Calculated properties

SrMg2H6 (P-31m, no. 162), Au_{Mg} center, 1/6 substitution | CAM-B3LYP (remark: doubtful) | theoretical widest gap near the Fermi level: 3.699 eV
Y2Pd6PS7 (Cm, no. 8), closely spaced impurity pair | OFR2 | density of states within about 0.4 eV of the Fermi level: 0.252 states/eV per atom
Pt2PdSi4 (R-3m, no. 166), Au_{Pt} center, 1/8 substitution | DFT-LDA (remark: doubtful: it includes the strain energy of another functional's geometry) | substitution energy: 1.8 eV
Pb5SnS5Se (P3m1, no. 156), Ge_{Sn} center, 1/4 substitution | r2SCAN meta-GGA | substitution energy: 0.5 eV